amorphous InGaZnO4 (cooled at 270 K/ps), O atom (of a hydroxyl; neighbours Ga at 1.85 Å (which has 4 O), Ga at 1.99 Å (5 O); H at 0.982 Å; 0.98 Å from the defect) at interstitial H (charge +1; as a hydroxyl; nearest metals Ga at 2.3 Å, Zn at 2.5 Å, Zn at 2.6 Å, Ga at 2.6 Å and Zn at 2.8 Å), 1 eV broadening, energy scale calibrated to ZnO's measured peak
functional: r2SCAN with a full core hole
remark: such values missed their lab check; a learned potential made the glass; includes a lasting rearrangement of the glass
rising-edge energy at 0.25 Mb in the O K-edge absorption spectrum: 533.81 eV
center of mass of the O K-edge XAS spectrum between 528 and 548 eV: 539.99 eV
O K-edge XANES peak energy (peak 1 of 4): 536.3 eV
position of the 2nd of 4 oxygen K-edge absorption peaks: 539.8 eV
O K-edge absorption peak energy (3rd of 4 peaks): 544.6 eV
X-ray absorption peak energy Ep (O K edge, 4th of 4 peaks): 546.0 eV